1. α-cristobalite SiO2(101) with 4.9 single silanols per nm², surface O atom (bonded to Si, and to Hf of the adsorbate; 0.3 Å below the adsorbate-free surface's top heavy atom) beside the adsorbed product of the step O-HfBr3* + H2O → O-HfBr2(OH)* + HBr (earlier: HfBr4 binds at O-H and loses Br as HBr), coverage 0.61 per nm²: r2SCAN on r2SCAN+rVV10 geometries (remark: the product may have lower forms) ground-state Bader charge of O -1.44 e, final-state Bader charge of O, including the core-hole charge -0.82 e